Computed values

intact Zr–O bond near the amorphous ZrO₂/amorphous SiO₂ interface, 2.1 Å into the amorphous ZrO2 from interface 1, total charge 0, reaction: Zr-O + H2O → Zr-OH + H-O | HISS (remark: one path at one site in one model; the bonds that change differ from those named; an end point may not be fully relaxed; may include a change elsewhere in the stack; more than one step, with one saddle converged; not checked against measurements) | apparent reaction barrier measured from the isolated neutral site and gaseous H₂O 1.70 eV
Ti_2 on ML 1T-HfS₂, most stable configuration found, no reaction with the surface | r2SCAN+rVV10 (remark: this method missed its lab check) | per-atom dissociation energy of the supported cluster into isolated adatoms -0.15 eV | single-atom removal energy, referenced to an isolated adatom on the surface -0.30 eV | excess energy per atom relative to the bulk metal 0.88 eV | mean adsorption energy per atom relative to free atoms (positive = exothermic) 4.00 eV
wurtzite-structure AlN containing 25 at.% strontium and 25 at.% zirconium relative to total cations, cell and ions relaxed to zero stress, single Al₂₄Sr₁₂Zr₁₂N₄₈ SQS cell | HSE | static dielectric constant perpendicular to c at fixed strain 12.43 | static dielectric constant along c at fixed strain 15.85
3C-SiC (F4̄3m), H interstitial, in the q = -1 charge state | HSE06 (partly with r2SCAN force constants) + T-matrix (remark: not checked against measurements; the defect's scattering is probably a little low; a weak resonance can come from the cell's size) | ν_res for phonon scattering 7.2 THz
gaseous MnI3, name: manganese triiodide | B2GP-PLYP-D3(BJ)//ωB97X-D3(BJ) (remark: not checked against measurements; probably a little low, as the bonds to iodine come out too short) | vertical electron affinity 3.31 eV
zinc-blende AlAs (F4̄3m), substitutional N impurity at the As site, charge state q = 0 | r²SCAN | on-site IFC of N (isotropic) 11.3 eV/Å²
elementary step Hf(NH₃)Cl₄* → Hf(NH₂)Cl₄* + H* at the Hf/N-terminated (100) surface of HfN | harmonic transition-state theory on rev-vdW-DF2 (remark: this method missed its lab check on barriers; the program warned about an electronic state; a much lower path may exist) | log10 k_fwd (s⁻¹) at 200 °C -4.1 | log10 k_fwd (s⁻¹) at 300 °C -1.3 | log10 k_fwd (s⁻¹) at 400 °C 0.7 | log10 of the reverse rate constant in s⁻¹ at 300 °C, per site at unit coverages -6.8
polar Pca2₁ phase of ZrO₂ with 12.5 cat.% Er and compensating vacancies on 3.12% of O sites, cell and ions relaxed to zero stress, single Zr₂₈Er₄O₆₂ SQS cell | r2SCAN+rVV10 (remark: a more distorted form of the stress-free polar phase is lower) | cell volume normalized per cation site 34.64 Å³ | mean anion polar displacement (fluorite reference) 0.246 Å